DFT results

Compound; Space group; Case; Method; Result; experiment
Mg2GaGe; P21/m, #11; -; r2SCAN; "length of lattice vector a 5.226 Å; b lattice parameter 3.981 Å; c-axis lattice parameter 7.817 Å; D_calc 4.016 g/cm³; average distance from each atom to its closest neighbor 2.618 Å; angle between the a and c axes of the conventional cell 103.8 deg"; -
Fe5Ni4; I4/mmm; -; r2SCAN; "length of lattice vector a 7.494 Å; c-axis lattice parameter 3.628 Å"; -
SrMnSi; -; (100)-cut slab, about 10 Å thick (on the ordered crystal's own axes); PBEsol; "length of lattice vector a 3.926 Å; b lattice parameter 9.002 Å; average distance from each atom to its closest neighbor 2.557 Å; geometric thickness (center to center of the outermost atoms) 8.100 Å"; -
Na6FeS4; P63mc, #186; -; PBEsol; "length of lattice vector a 8.842 Å; c-axis lattice parameter 6.844 Å"; a = 8.95, c = 6.91 Å
Hf5Se7Te3; P3m1, #156; point defect Sn_Hf (site 5 of 5), 1 in 15; rVV10; "length of lattice vector a 3.863 Å; c-axis lattice parameter 32.12 Å; avg. dopant–NN distance (6 neighbors) 2.958 Å; ΔV/V (per-atom volumes) 1.203 %"; -
MoB; C2/c, #15; point defect Zr_Mo, 1 in 14; r2SCAN; "length of lattice vector a 3.174 Å; b lattice parameter 8.542 Å; c-axis lattice parameter 3.092 Å; avg. dopant–NN distance (7 neighbors) 2.422 Å; ΔV/V (per-atom volumes) 1.748 %"; -
Mn2Fe2Co; Cm, #8; -; PBEsol; "length of lattice vector a 4.237 Å; b lattice parameter 2.443 Å; c-axis lattice parameter 10.14 Å; D_calc 8.963 g/cm³; average distance from each atom to its closest neighbor 2.434 Å; average distance from Fe to its 12 nearest neighbors 2.456 Å"; -
Ba5Ga2Al3Sn; P-6m2, #187; point defect Cd_Ga, 1 in 6; r2SCAN; "length of lattice vector a 6.070 Å; c-axis lattice parameter 11.11 Å; avg. dopant–NN distance (3 neighbors) 2.784 Å; ΔV/V (per-atom volumes) 1.897 %"; -